{"formula": "LaMg2Zn4(1 1 2) surface", "sg": "I4/mmm, #139", "xc": "r²SCAN", "work function [eV]": 3.8}
{"formula": "Ba3Ca2Ge3(1 3 0) surface", "sg": "Cmcm, #63", "xc": "r²SCAN", "work function [eV]": 2.9}
{"formula": "Nb2Co3Ge(11-22) surface", "sg": "P6_3/mmc, #194", "xc": "r²SCAN", "work function [eV]": 4.3}
{"formula": "Ta2Si(3 1 2) surface", "sg": "I4/mcm, #140", "xc": "r²SCAN", "work function [eV]": 4.2}